Calculated properties

nitrogen (N) (P$\bar{1}$, #2), +0.75% uniaxial strain along [010]
functional: MACE-MPA-0+D3(BJ) (machine-learned potential)
average volume per atom: 23.5 Å3/atom

HfFe$_{4}$Pt (F$\bar{4}$3m, #216), spins parallel
functional: WC
average volume per atom: 13.0 Å3/atom

CuCdAlS$_{3}$ (Cm, #8)
functional: DFT-PBEsol
average volume per atom: 20.1 Å3/atom

C$_{6}$HF$_{2}$N$_{3}$O$_{6}$ (C2, #5)
functional: r²SCAN+D3(BJ)
average volume per atom: 12.4 Å3/atom

BaSe$_{2}$Mo$_{2}$O$_{11}$ (Cmc2$_{1}$, #36), +1.5% biaxial strain in the (010) plane
functional: PET-MAD-S 1.6 (machine-learned potential)
average volume per atom: 15.6 Å3/atom

chalcopyrite copper gallium telluride
functional: DFT-PBEsol
average volume per atom: 26.9 Å3/atom

Ti$_{2}$NbCu$_{12}$ (I4/m, #87)
functional: DFT-HSE06
average volume per atom: 12.8 Å3/atom

TiZn$_{7}$ (Fm$\bar{3}$m, #225)
functional: DFT-r2SCAN
average volume per atom: 14.7 Å3/atom